First-principles data

| Crystal | Case | Method | Remark | Result |
|---|---|---|---|---|
| amorphous phase of GeS2 | reaction Ge-S + HCl → Ge-Cl + H-S of one molecule with one Ge-S bond, for one 2.14 Å bond taken because it yields a low product, in the glass alone before the molecule comes, the attacked Ge being bonded to 3 S and the leaving S to 2 Ge at an angle of 104° to that bond | r2SCAN+rVV10 | a learned potential made the glass | Bader charge on Ge at the site of attack 1.31 e; AIM charge on the departing sulfur atom -0.64 e |
| amorphous GeO2 | reaction Ge-O + NH3 → Ge-NH2 + H-O of one molecule with one Ge-O bond, at one 1.77 Å bond picked for a low transition state, with the attacked Ge bonded to 4 O, and the leaving O to 2 Ge at an angle of 114° to the bond, at the transition state | r2SCAN+rVV10 | a learned potential made the glass | Bader charge on Ge at the site of attack 2.44 e; AIM charge on the departing oxygen atom -1.20 e; Bader charge of the nitrogen from the molecule -1.35 e; AIM charge on the hydrogen atom being transferred 0.56 e |
| amorphous phase of GeSe | reaction Ge-Se + NH3 → Ge-NH2 + H-Se of one molecule with one Ge-Se bond, at one 2.43 Å bond picked for a low transition state, with the attacked Ge bonded to 2 Se and 2 Ge, and the leaving Se to 2 Ge at an angle of 94° to the bond, in the product | r2SCAN+rVV10 | a learned potential made the glass; other bonds change too | Bader charge on Ge at the site of attack 0.68 e; AIM charge on the departing selenium atom -0.18 e; Bader charge of the nitrogen from the molecule -1.35 e; AIM charge on the hydrogen atom being transferred -0.05 e |
| amorphous phase of GeSe2 | reaction Ge-Se + NH3 → Ge-NH2 + H-Se of one molecule with one Ge-Se bond, at one 2.4 Å bond picked for a low product, with the attacked Ge bonded to 4 Se, and the leaving Se to 1 Se and 1 Ge at an angle of 108° to the bond, before the molecule comes | r2SCAN+rVV10 | a learned potential made the glass | Bader charge on Ge at the site of attack 0.94 e; AIM charge on the departing selenium atom -0.17 e |